Computed values

| Formula | Case | Method | Remark | Electrons lost by Co according to Bader charge analysis [e] | M<sub>tot</sub> [Bohr magnetons] |
|---|---|---|---|---|---|
| one excess Co atom in organosilicate low-k dielectric (SiCOH) with 1/4 of bridges as CH<sub>2</sub> | charge state +1, ground-state site in each structural model, averaged over models | DFT-r2SCAN | the glass is a bond-switching model | 0.80 | 2 |